Ru2YGeP (I4mm) by r²SCAN -> yttrium 4d occupation number per atom 2.0, occupied Y 4d band center relative to the Fermi level -2.91 eV, ruthenium 4d occupation number per atom 7.4, occupied Ru 4d band center relative to the Fermi level -2.75 eV, germanium 4s occupation number per atom 1.3, occupied Ge 4s band center relative to the Fermi level -9.49 eV
AlPd5Y3 (Imma) by r²SCAN -> ε_2^inter(0.5 eV) 73, ε_2^inter(0.75 eV) 44, ε_2^inter(1 eV) 35, ε_2^inter(1.25 eV) 26, ε_2^inter(1.5 eV) 21, ε_2^inter(2 eV) 14